## wurtzite gallium nitride (space group P63mc, #186), Mn–vacancy defect pair (MnGa–VGa), charge -2, spin 3/2, about Cs symmetry, nucleus: Ga with 4 N at 1.94 to 1.95 Å, 3.2 Å from the atom with the most spin, mean of 2 alike, the lower in isotropic coupling's size of 2 such
DFT-HSE06 results
remark: may be spin-contaminated; the isotropic part lacks core polarization
gallium-69 hyperfine parameter along the principal axis of weakest coupling: 12.9 MHz
intermediate-magnitude principal value of the ⁶⁹Ga hyperfine tensor: 13.8 MHz
⁶⁹Ga principal hyperfine coupling constant (largest in magnitude): 16.2 MHz